With DFT-r2SCAN, we obtain for AgSb2 (Pa-3) a formation energy from the elements of 0.16 eV/atom.
Calculations on SrSnSb2 (P4/mmm) with r²SCAN+rVV10 yield a crystallographic density D_x of 6.52 g cm⁻³, a decomposition energy ΔE_d (compound minus competing phases) of 151 meV/atom, an atomisation energy per atom of 3.23 eV/atom and a total DOS at the Fermi energy of 0.52 per eV per atom.